First-principles data

Formula; Theory; Remark; Reaction threshold energy from thermochemistry at 0 K [eV]
the gas-phase dissociative ionization e⁻ + ScMe → Sc + CH3⁺ + 2 e⁻; B2GP-PLYP-D3(BJ)//ωB97X-D3(BJ); not checked against measurements; 11.96